First-principles data

Compound & Space group & System & Method & Remark & Classical electron trapping barrier from configuration-coordinate potential energy curves, defect charge -1 before capture [eV] & Marcus barrier for conduction-band electron capture by the -1 charge state [eV] & Eb (Marcus), hole capture, q = -2 [eV] \\
\hline
o-HfO2 & Pca21, no. 29 & hafnium-site vacancy (V_{Hf}), spin state with total moment 1 μB for defect charge -1 and 0 μB for defect charge -2 & hybrid DFT (HSE06) & the carrier changes its orbital on the way; such barriers missed their lab check, and real ones can be far lower & 1.25 & 1.16 & 0.02 \\